DFT results

HfO2 (#29), Y on the Hf site complexed with H in an interstitial position (Y_Hf–H_i), charge +1, spin 1/2, about C1 symmetry, nucleus: O with 3 Hf at 2.06 to 2.31 Å and 1 O at 2.36 Å, 2.36 Å from the atom with the most spin by DFT-HSE06 (remark: the electron may be partly the host's own) => net p spin on the atom (in its PAW sphere) 0.255 electrons
hexagonal La2O3 (P-3m1), Si on La's site next to a vacancy of La, charge -1, spin 1/2, about C1 symmetry, nucleus: O with 1 O at 2.40 Å and 4 La at 2.48 to 3.04 Å, with the most spin by DFT-HSE06 (remark: this charge is never the stable one) => net p spin on the atom (in its PAW sphere) 0.610 electrons
GaN, Fe on the Ga site complexed with O on the N site (Fe_Ga–O_N), charge +1, spin 5/2, about Cs symmetry, nucleus: N with 1 Fe at 1.94 Å and 3 Ga at 1.95 to 1.96 Å, 1.94 Å from the atom with the most spin, mean of 2 alike by DFT-HSE06 => net p spin on the atom (in its PAW sphere) 0.116 electrons
monoclinic ZrO2, Ga on the Zr site complexed with Ga on the Zr site (Ga_Zr–Ga_Zr), charge -1, spin 1/2, about C1 symmetry, nucleus: O with 4 Zr at 2.15 to 2.29 Å, 2.85 Å from the atom with the most spin by DFT-HSE06 (remark: this charge is never the stable one) => net p spin on the atom (in its PAW sphere) 0.013 electrons
ordered Hf0.5Zr0.5O2 (#7), Ga on the Hf site complexed with La on the Hf site (Ga_Hf–La_Hf), polar orthorhombic phase, Hf and Zr in alternate (001) planes, charge -1, spin 1/2, about C1 symmetry, nucleus: O with 2 Hf at 2.07 to 2.12 Å and 1 Zr at 2.15 Å, 2.62 Å from the atom with the most spin by DFT-HSE06 (remark: this charge is never the stable one) => net p spin on the atom (in its PAW sphere) 0.032 electrons
α-Al2O3, Au on the Al site (Au_Al), charge +1, spin 1/2, about C1 symmetry, nucleus: O with 3 Al at 1.87 to 2.02 Å and 1 Au at 1.98 Å, 1.98 Å from the atom with the most spin by DFT-HSE06 => net p spin on the atom (in its PAW sphere) 0.024 electrons
α-quartz GeO2 (#152), Hf on the Ge site complexed with an O vacancy (Hf_Ge–V_O), charge +1, spin 1/2, about C1 symmetry, nucleus: O with 2 Ge at 1.74 to 1.77 Å, 1.77 Å from the atom with the most spin by DFT-HSE06 (remark: this charge is never the stable one) => net p spin on the atom (in its PAW sphere) 0.055 electrons
HfSiO4 (#141), P on the Si site complexed with P on the Si site (P_Si–P_Si), charge +1, spin 1/2, about C1 symmetry, nucleus: O with 1 P at 1.60 Å and 2 Hf at 2.23 to 2.29 Å, 1.6 Å from the atom with the most spin by DFT-HSE06 (remark: this charge is never the stable one) => net p spin on the atom (in its PAW sphere) 0.017 electrons